We ran RPBE//rev-vdW-DF2 on the reaction CH3C* + O* → CH2C* + OH* on the Mo(321) surface and found that its E_act vs. separately adsorbed reactants is 1.25 eV.
We ran HSE06 on an O vacancy in amorphous In-Ga-Zn oxide (In:Ga:Zn = 2:1:2) (161-atom sample no. 6) (remark: a learned potential made the glass; not checked against measurements; the highest saddle's energy is only estimated; corrected for the glass's own relaxation) and found that its percolation threshold energy for long-range hopping above the most stable site, charge state +2 is 1.65 eV.
When the reaction Ru(dmbd)(CO)3 → Ru(dmbd)(CO)2* + CO (Ru(dmbd)(CO)3 = tricarbonyl(2,3-dimethylbutadiene)ruthenium) on hydroxylated m-ZrO2(-111) with 4.5 × 10¹⁴ bridging OH/cm² (1.33 nm² cell, gas at 10 Pa) is calculated with transition-state theory on HSE06-D3(BJ)//r2SCAN+rVV10 (remark: r2SCAN+rVV10 missed its lab check on sticking probabilities), the log10 of the net turnover frequency in s⁻¹ at 150 °C, neglecting competing reactions is -8.3, the log10 of the net turnover frequency in s⁻¹ at 250 °C, neglecting competing reactions is -7.1, the log10 of the net turnover frequency in s⁻¹ at 350 °C, neglecting competing reactions is -6.3 and the log10 of the net turnover frequency in s⁻¹ at 450 °C, neglecting competing reactions is -5.6.
When the aqueous equilibrium [Si(OH)4] + C6H6O ⇌ [Si(C6H5O)(OH)3] + H2O (ligand, in any protonation state: phenolate) is calculated with ωB97M-V/SMD//B3LYP-D4 with 12 explicit outer waters plus a DLPNO-CCSD(T) correction found without them (remark: not checked against measurements, and ωB97M-V/SMD's mean absolute error on binding constants is 1.8 log units), the common logarithm of the reaction equilibrium constant at 25 °C is -1.9.
When the gas-phase reaction CH3C(CH2)NCH2 → CH2CCH2 + CH2NH is calculated with r2SCAN+rVV10//PBE0-D3(BJ) (remark: not checked against measurements), the molar enthalpy of reaction at 298 K is 150.8 kJ mol⁻¹.
When a single Rh adatom at an A-type step on Rh(111) with 50% Ge in the edge row, at every other site is calculated with PBEsol (remark: the same calculation in r2SCAN+rVV10 missed its lab check on metal adatoms; the adatom is metastable, as it's lower once it enters or rearranges the surface; the added element's arrangement is assumed), the E_ads at the step foot (vs. free atom, negative = bound) is -6.191 eV.
We ran r2SCAN on a Zn atom (bonded to 4 O; to 5 O without the defect; 2.69 Å from the defect) at interstitial H (charge +1; as a hydroxyl; nearest metals Zn at 2.4 Å, Zn at 2.4 Å, Zn at 2.6 Å, Zn at 2.7 Å and Zn at 2.7 Å) in amorphous In-Zn oxide (In:Zn = 1:5) (remark: such values missed their lab check; a learned potential made the glass) and found that its zinc-67 quadrupolar coupling C_Q is 23.6 MHz and its asymmetry parameter η of the electric field gradient tensor is 0.32.
When a Si atom (bonded to 1 H at 1.67 Å and 4 Si at 2.35 to 2.54 Å; bonded to the added H; 8.8 Å into the Si from the interface) at interstitial H (charge -1; 7.9 Å into the Si from the interface) in a stack of Si4O5N2/Si(001) is calculated with HSE06 (remark: one small model of the interface), the net charge on Si from ground-state IAO population analysis is 0.08 e.
When the reaction Cu* + 2 Cl* + 2 CH4(g) → Cu vacancy + Cu(CH3)2(g) + 2 HCl(g) at a top Cu atom (originally bonded to 4 Cl) on CuCl2 (001) (1.67 nm² cell) is calculated with r2SCAN+rVV10 (remark: this method missed its lab check on which materials etch; a lower magnetic state may exist), the overall reaction energy per removed atom is 6.70 eV.
When the RuFCl + F⁺ + 2e⁻ channel in the electron ionization of gas-phase RuF2Cl is calculated with r2SCAN-D4//ωB97X-D3(BJ) (remark: not checked against measurements), the reaction threshold energy from thermochemistry at 0 K is 21.22 eV.
When an isolated system of one neutral technetium atom and one neutral tantalum atom (lowest electronic state found, spin-unrestricted) is calculated with scalar-relativistic r2SCAN (remark: spin-contaminated, so the true ground state's may differ), the difference between the numbers of majority- and minority-spin electrons at 1.4 Å is 0.00 and the difference between the numbers of majority- and minority-spin electrons at 2 Å is 0.00.
When the gas-phase dissociative ionization e⁻ + RhCp(CNMe) → RhCp⁺ + CNMe + 2 e⁻ (CNMe: methyl isocyanide) is calculated with r2SCAN-D4//ωB97X-D3(BJ) (remark: not checked against measurements; a ground state's spin is unsure), the reaction threshold energy from thermochemistry at 0 K is 8.75 eV.
When the reaction Mo(CO)6 → Mo(CO)5* + CO at a full inhibitor layer of HCOOH (bound by HCOOH + NH2* → CHO2* + NH3; 4.3 per nm²), less one molecule per cell, on NH2/NH-terminated amorphous Si3N4 (4.3 NH2/nm², 4.3 NH/nm²) (1.16 nm² cell, gas at 10 Pa) is calculated with transition-state theory on r2SCAN+rVV10 (remark: not checked against measurements; its edge-sharing tetrahedra may be unusually reactive; one patch of a glass that a learned potential made; the slab has a lower form; with estimated vibrations), the log₁₀ of the Arrhenius prefactor for the surface reaction starting from the adsorbed state, in s⁻¹, at 250 °C is 12.8 and the log10 of the forward rate constant from the adsorbed state (s⁻¹) at 250 °C is -0.4.
When the reaction O(surface) + Cl2(g) → 2 Cl(surface) + 1/2 O2(g) on initially bare RuO2(110), after replacing 7.7 O per nm² by 2 Cl each (1.18 nm² cell) is calculated with RPBE//r2SCAN+rVV10 (remark: not checked against measurements; a rebuilt layer, which a real surface needn't reach; its electronic state is in doubt), the avg. reaction energy, zero to current coverage is 0.13 eV.
We ran HSE06 on a Ni atom occupying a Ga lattice site in GaN (in its lowest form at each charge) (remark: not checked against measurements) and found that its change in defect formation energy at -1.5% volumetric strain under hydrostatic deformation, charge state -1, Fermi level at the VBM is 31 meV, its change in defect formation energy at +1.5% volumetric strain under hydrostatic deformation, charge state -1, Fermi level at the VBM is -33 meV, its E_form(ε_biax = +2%) − E_form(ε_biax = 0), (001) plane, q = -1, EF = EV is -190 meV, its E_form(ε = -1%) − E_form(ε = 0), uniaxial σ ∥ [100], q = -1, EF = EV, lowest-energy orientation is -47 meV and its E_form(ε = +1%) − E_form(ε = 0), uniaxial σ ∥ [100], q = -1, EF = EV, lowest-energy orientation is -59 meV.
When Si (Fd-3m) (in tension along [221], other stresses relaxed) is calculated with r2SCAN, the lowest normal-mode frequency of a small supercell at tensile strain ε = 20% (centre-of-mass translations omitted, negative for an unstable mode) is 3.71 THz.
When Cl substituting for Al in an off-center position in orthorhombic NiAl₃ (Pnma) (the 8d Al site) is calculated with r2SCAN (remark: not checked against measurements), the relative formation energy of Cl (most stable site = 0) under extreme Al-rich conditions, at which a native defect forms at no energy cost is 1.21 eV, the relative formation energy of Cl (most stable site = 0) under extreme Ni-rich conditions, at which a native defect forms at no energy cost is 0.53 eV and the formation energy relative to the most stable Cl site, at the midpoint of the chemical potential range is 0.53 eV.
When the aqueous reaction H3PO4 + [Si(OH)3(OB(OH)3)]⁻ → Si(OH)3(OP(O)(OH)2) + [B(OH)4]⁻ (undissociated molecules at 1 mol/L in pure water, no explicit solvent) is calculated with r2SCAN-D4/SMD//B3LYP-D4 (remark: checked against only a few measurements), the G(products) − G(reactants) at 25 °C is 20.4 kJ mol⁻¹.
When the gas-phase dissociative ionization e⁻ + GaBr3(NHMe2) → GaBr2(NHMe2)⁺ + Br + 2 e⁻ is calculated with B2GP-PLYP-D3(BJ)//ωB97X-D3(BJ) (remark: not checked against measurements), the reaction threshold energy from thermochemistry at 0 K is 10.13 eV.
When B at the Σ5 (310)[001] symmetric tilt grain boundary in fcc Ir (one solute atom per 0.94 nm²) is calculated with PBEsol (remark: only its sign in r2SCAN was checked against measurements), the ΔW_sep per solute atom (Rice-Wang), solute at the most stable site of either fracture surface, negative for embrittlement is -0.39 eV.
We ran PBEsol on Na (P63/mmc) and found that its a-axis length is 3.720 Å and its c is 6.072 Å. Experiment gives Na (P63/mmc) a = 3.77, c = 6.15 Å (hcp).
We ran LAK on r2SCAN geometries on a Zn atom (bonded to 4 O; to 5 O without the defect; 2.61 Å from the defect) at interstitial H (charge +1; as a hydroxyl; nearest metals Ga at 2.4 Å, Ga at 2.6 Å, Zn at 2.6 Å, Zn at 2.6 Å and Zn at 2.6 Å) in amorphous Ga-Zn oxide (Ga:Zn = 1:1) (remark: such values missed their lab check; a learned potential made the glass; includes a lasting rearrangement of the glass) and found that its zinc-67 quadrupolar coupling C_Q is 33.0 MHz.
When a F atom occupying an O lattice site paired with H at an interstitial site in α-quartz SiO2 (P3_221, trigonal) (charge 0, C1 symmetry, atom: the defect's H, with 1 Si as neighbours) is calculated with r2SCAN, the highest single-atom vibrational wavenumber with all other atoms frozen is 2477 cm-1, the second-highest vibrational wavenumber from the single-atom partial Hessian (all other atoms frozen) is 931 cm-1 and the lowest principal Einstein frequency of the atom with the rest of the lattice held fixed is 892 cm-1.
When MoOCl4 adsorbed on a-WO3 surface (4.1 OH nm⁻²) representing the native oxide of tungsten (1.46 nm² cell) is calculated with optB88-vdW//r2SCAN+rVV10 (remark: not checked against measurements; one patch of a glass that a learned potential made), the non-dissociative adsorption energy (negative if bound) is -1.02 eV.